{"formula": "WRu3CoSi5", "sg": "P4mm", "xc": "MACE-MPA-0 (machine-learned potential)", "formation enthalpy [eV atom⁻¹]": -0.42}
{"formula": "TlSbF6", "sg": "R-3m", "case": "started as R-3m", "xc": "LDA", "formation enthalpy [eV atom⁻¹]": -2.34}